Calculated properties

Q: What does r²SCAN+rVV10 give for Ti(OtBu)4 adsorbed on α-cristobalite SiO2(101) with 4.9 single silanols per nm² (intact molecule, surface coverage 0.61 nm^-2)?
A: The adsorption-induced deformation energy of the surface is 0.24 eV, the adsorbate distortion energy is 0.14 eV, the interaction energy of adsorbate and substrate frozen in their adsorbed geometries is -1.70 eV and the E_c^nl contribution to E_ads is -0.63 eV.